| formula | space group | case | theory | remark | Zr-91 spin-dipolar hyperfine constant A_dip (A∥ = A_iso + 2A_dip) [MHz] |
|---|---|---|---|---|---|
| monoclinic ZrO2 | P21/c | Al on Zr's site next to Si on Zr's site, charge 0, spin 1/2, about C1 symmetry, nucleus: Zr with 7 O at 2.04 to 2.36 Å, 2.16 Å from the atom with the most spin | r2SCAN on HSE06 geometries | a lower, rearranged state exists; the isotropic part lacks core polarization; in a test radical the isotropic part was over 25% off the all-electron value | -0.42 |